{"compound": "rhombohedral ZrHfSe4(11-20) surface", "space_group": "R-3m, #166", "system": "9.9 Å thick layer", "method": "DFT (PBE)", "density of states N(E) averaged over approximately E_F ± 0.2 eV [states/eV per atom]": 0.152}
{"compound": "RuPdGe2", "space_group": "Pmn21", "system": "(010) surface, 17.4 Å film", "method": "LAK", "remark": "doubtful: it includes the strain energy of another functional's geometry", "surface energy per unit area [J m⁻²]": 1.74}